body-centered cubic tantalum, neutral Taᵢ, supercell size: 32 atoms, reference: pure elements by GGA-PBEsol => defect formation energy 7.1 eV